Calculated properties

formula  space group  case  functional  net magnetization [μ_B/atom]
TiCo₇  No. 225  -1.5% biaxial strain in the (001) plane  vdW-DF2  0.90
Co₂Pt₂PdNi  No. 99  +1.5% biaxial strain in the (001) plane  LDA  0.90
Au4CoGa  Cmmm  -  HSE12  0.34
NiCoAl₄  No. 156  -  PBEsol  0.09